K3TlPu2S6 [C2/m, no. 12]; r²SCAN+rVV10; average atomic basin volume of potassium from Bader analysis: 21.3 Å^3; average atomic basin volume of thallium from Bader analysis: 29.4 Å^3; average atomic basin volume of plutonium from Bader analysis: 19.3 Å^3; average atomic basin volume of sulfur from Bader analysis: 32.3 Å^3